Calculated properties

[r²SCAN] the coincidence interface of Al3Sc(111) with Ti-terminated TiN(111), matched at 1:4 surface cells, rotated by 0°, TiN strained by -3.4% and -3.4% (remark: not checked against measurements; an idealized interface; the partner is strained, as a thick film wouldn't be): energy per unit area to cleave the Al3Sc just behind its interfacial layer = 2.72 J/m²
[RPBE] coincidence interface of Al3Sc(111) with N-terminated WC-type TaN(0001), coincidence-site match of 1:4 surface cells, θ = 0°, TaN strain -1.6%, -1.6% (remark: not checked against measurements; an idealized interface): energy per unit area to cleave the Al3Sc just behind its interfacial layer = 2.15 J/m²
[r2SCAN+rVV10] the coincidence interface of Al3Sc(111) with Ru(0001), matched at 3:13 surface cells, rotated by 16.1°, Ru strained by 2.7% and 2.7% (remark: not checked against measurements; an idealized interface): energy per unit area to cleave the Al3Sc just behind its interfacial layer = 2.91 J/m²